Calculated properties

Calculations on Ti2MoFe6 intermetallic [No. 166] (double counting: fixed, bands: pbesol, kelvin: 600) with PBEsol+DMFT at 600 K with a fixed double counting yield a magnetic-ion character at the poorer band edge in DMFT, set to 0 if gapless or if a wide band determines the gap of 0.00 %.